| crystal | space group | system | functional | remark | energy per atom referenced to the P3m1-ordered phase with 0% unlike pairs [meV per atom] |
|---|---|---|---|---|---|
| TiSnSe<sub>4</sub> | P3m1, No. 156 | P3m1-ordered, unlike-pair fraction 50% | HSE | doubtful: it includes the strain energy of another functional's geometry | 30.17 |
| ordered InTe<sub>0.25</sub>Se<sub>0.5</sub>S<sub>0.25</sub> | P3m1, No. 156 | P3m1-ordered, unlike-pair fraction 25% | PET-OMat-S+D3(BJ) (machine-learned potential) | - | -0.100 |
| ordered WS<sub>0.5</sub>SeTe<sub>0.5</sub> | P3m1, No. 156 | P3m1-ordered, unlike-pair fraction 10% | HSE | doubtful: it includes the strain energy of another functional's geometry | 4.992 |